Q: What does r²SCAN give for the (103) surface of Ba2LuO4 in I4/mmm (ending in half a plane of O over Ba)?
A: The vacuum work function is 4.77 eV.

Q: What does r²SCAN give for a (110)-oriented Sc5NiPd4 surface in P4/mmm, No. 123 (terminated by Sc5NiPd4 over Sc5NiPd4)?
A: The vacuum work function is 3.58 eV.

Task: estimate the r²SCAN result for a (110)-oriented Rh7Bi4S4 surface in C2/m, No. 12 (terminated by half a layer of Rh over Rh).
Answer: vacuum work function 4.77 eV

Task: estimate the r²SCAN result for a (110)-oriented Heusler Co2MnSb surface in Fm-3m, No. 225 (terminated by Co2MnSb over Co2MnSb).
Answer: vacuum work function 4.36 eV

Task: estimate the r²SCAN result for a (101)-oriented U3Si2C2 surface in I4/mmm, No. 139 (terminated by Si over C).
Answer: vacuum work function 3.38 eV

Q: What does r²SCAN give for a (001)-oriented Sc2SbSe surface in Pnma, No. 62 (terminated by Sc over Sb)?
A: The vacuum work function is 2.43 eV.

Q: What does r²SCAN give for a (100)-oriented Zr3S surface in Cmcm, No. 63 (terminated by Zr3S over Zr3S)?
A: The vacuum work function is 3.10 eV.

Q: What does r²SCAN give for a (001)-oriented Ca2Pt2Al surface in C2/c, No. 15 (terminated by Al over Ca)?
A: The vacuum work function is 3.56 eV.